DFT results

Within PBE+D3(BJ), WMo2ReS8 in P3m1, #156 (biaxial ε∥ = -2%, (0001) plane) is found to have a strain along the (0001) plane normal of 1.186 %.
IrAl5 in R-3c (+0.8% biaxial strain in the (0001) plane) was studied in PBEsol, where its strain along the (0001) plane normal equals -0.889 %.
Within PBE, CdMnO2 in R-3m, #166 (biaxial ε∥ = +1.2%, (0001) plane) is found to have a strain along the (0001) plane normal of -1.255 %.
Within PBEsol, In2CS in P3m1, #156 (biaxial ε∥ = +2%, (0001) plane) is found to have a strain along the (0001) plane normal of -0.957 %.
Within PBEsol, ordered Sn0.1Si0.4Ge0.5 in R3m, #160 (biaxial ε∥ = -1%, (0001) plane) is found to have a strain along the (0001) plane normal of 0.481 %.
cinnabar (HgS) in P3_221, #154 (biaxial ε∥ = -2%, (0001) plane) was studied in PBE+D3(BJ), where its strain along the (0001) plane normal equals 1.383 %.
Within PBEsol, HgZn2SeTe2 in P3m1 (-1.2% biaxial strain in the (0001) plane) is found to have a strain along the (0001) plane normal of 0.879 %.
Cd2ZnS2Se in P3m1, #156 (biaxial ε∥ = +2.25%, (0001) plane) was studied in PBEsol, where its strain along the (0001) plane normal equals -1.749 %.
Within r²SCAN, In3Te2S in P-3m1, #164 (biaxial ε∥ = -1.5%, (0001) plane) is found to have a strain along the (0001) plane normal of 1.885 %.
Ge5Si3 in R3m (-1.5% biaxial strain in the (0001) plane) was studied in LDA, where its strain along the (0001) plane normal equals 0.625 %.
CdHgZn2S4 in P3m1, #156 (biaxial ε∥ = +2%, (0001) plane) was studied in r²SCAN, where its strain along the (0001) plane normal equals -1.412 %.
Al7P3As2Sb2 in R3m, #160 (biaxial ε∥ = -1.5%, (0001) plane) was studied in r²SCAN, where its strain along the (0001) plane normal equals 0.736 %.